First-principles data

formula & space group & system & theory & remark & result \\
\hline
Cu$_{4}$GaP$_{10}$ & R3m & - & DFT-PBEsol & - & average DOS within approximately ±0.4 eV of the Fermi level 0.313 states/eV per atom \\
SnPtS$_{3}$Te & Cm & As-for-Te substitution (As$_{\mathrm{Te}}$) (site 1 of 2), sublattice concentration 1/4 & PET-OMAD-S (machine-learned potential) & doubtful: it includes the strain energy of another functional's geometry & energy of substitution 0.4 eV \\
Sr2CaV2O8 & Cm & - & DFT-PBEsol & - & Ca$_{3}$V$_{2}$O$_{8}$–Sr$_{3}$V$_{2}$O$_{8}$ mixing energy (C2/m endmembers as reference) 4.840 meV per atom \\
Au$_{2}$Ga$_{5}$ & - & (001)-oriented film, film thickness ~10 Å, plane indexed on the ordered lattice, Hg replacing the outermost Au atoms & HISS & - & calculated band gap 0.0 eV \\
AuCu$_{2}$Zn & F222 & - & PET-MAD-S 1.6 (machine-learned potential) & - & average volume per atom 14 Å^3/atom \\
Mg2C3 & Pnnm & Ni substituting for Mg, 12.5% Ni & GW (G₀W₀@r2SCAN) & doubtful & calculated widest gap in the density of states around E$_{F}$ 1.457 eV \\
CuRh$_{2}$O$_{4}$ & Fd$\bar{3}$m & S-for-O substitution (S$_{\mathrm{O}}$), sublattice concentration 1/16 & DFT-r2SCAN & - & average of the 4 shortest interatomic distances from the doping site 2.191 Å; volume change per atom 2.742 % \\
BaSr$_{3}$S$_{4}$ & P4/mmm & neutral Sr vacancy (V$_{\mathrm{Sr}}$) (site 1 of 2), 32-atom host supercell, chemical potentials taken from the elemental phases & DFT-HSE06 & doubtful: it includes the strain energy of another functional's geometry & E$_{f}$ 8.5 eV \\